DFT results

[SCAN] rutile GeO2 (space group P42/mnm), (001) surface, 7.3 Å film: ionisation energy = 7.51 eV
[PET-OMat-S (machine-learned potential)] niobium nitride (NbN) (space group I4_1md), (110) surface, t_film = 7.2 Å: surface energy γ = 2.56 J/m2
[HSE06@PBE] Ga3PAs2 (space group Imm2), (100) surface, 3.9 Å film: calculated bandgap energy = 2.32 eV
[GGA-PBEsol] TaNb (space group Cmmm), (010) surface, 18.6 Å film: average DOS within approximately ±0.2 eV of the Fermi level = 1.279 states/eV per atom
[HSE03] strontium gallium tantalate (Sr2GaTaO6) (space group I4/m), (100) surface, t_film = 5.5 Å: ionisation energy = 5.76 eV
[WC] Nb3AsP2 (space group C2): calculated highest occupied to lowest unoccupied eigenvalue gap = 0.000 eV
[LDA] ScV2N2Br (space group P-6m2): average DOS within approximately ±0.4 eV of the Fermi level = 0.777 states/eV per atom
[GGA-PBE] beta-SrSi2 (space group I41/amd), (110) surface, 7.9 Å film: surface energy γ = 0.68 J/m2
[GGA-PBE] scheelite-type zirconium silicate, point defect Ta_Zr, 1-in-4 replacement: lattice parameter along the a axis = 4.772 Å, lattice constant c = 10.48 Å, doped-site bond distance d_avg, averaged over the 8 nearest neighbours = 2.191 Å, relative change in mean atomic volume = -1.276 %
[GGA-PBE] LaAgHf2O6 (space group Pmn2_1), point defect O_i⁰, pure-element reservoirs, 40-atom supercell: E_f = 1.02 eV
[r2SCAN+D3(BJ)] Y2Si2O7 (space group P21/m), Zr substituting for Y, 1 in 8: calculated widest gap in the density of states around EF = 4.691 eV, calculated highest occupied to lowest unoccupied eigenvalue gap = 1.023 eV
[MACE-MPA-0 (machine-learned potential)] NiCu2Al4 (space group R3m), neutral Ni-on-Al antisite (site 2 of 4), 28-atom cell, from the pure elements: E_f = -0.71 eV